Simulation summary

DD-PBE0 on HSE06 geometries gives the (C_O–Ca_Hf) defect complex in monoclinic HfO2 (space group P2_1/c) (charge 0, spin 1, on the O site with 3 Hf at a mean 2.08 Å, about C1 symmetry, nucleus: Hf with 6 O at 2.02 to 2.28 Å and 1 C at 2.51 Å, 2.51 Å from the atom with the most spin) (remark: the isotropic part lacks core polarization) an isotropic ¹⁷⁷Hf hyperfine coupling a of 45.5 MHz and an axial ¹⁷⁷Hf hyperfine coupling b (A∥ = a + 2b) of 4.61 MHz.